Crystal & Space group & Functional & D(E) averaged from about 0.2 eV below to about 0.2 eV above E_F [states/eV per atom] & Fermi velocity averaged over the Fermi surface [10⁵ m/s] \\
\hline
ordered Hf0.5Zr0.5Cu & P4mm & r2SCAN+SOC & 0.550 & 4.813 \\